| formula | system | functional | remark | binding energy of the Mo 3d5/2 photoemission line (zero at the Fermi level, calibrated using one measured line) [eV] | ΔE_B(Mo 3d5/2) relative to the substrate line [eV] |
|---|---|---|---|---|---|
| Mo(110), with half a layer of O in threefold hollows (2×1) | surface Mo atom (bonded to O and 10 Mo, and to N of the adsorbate; 0.9 Å below the adsorbate-free surface's top heavy atom; one of 2 alike) beside reacted Hf(NEtMe)4 (split into C9H24HfN3 (on Mo and O) and C3H8N (on Mo)), coverage 0.55 per nm² | PBEsol ΔSCF on r²SCAN+rVV10 geometries | its lab check passed, but had no case like this; other products may be lower | 227.96 | 0.07 |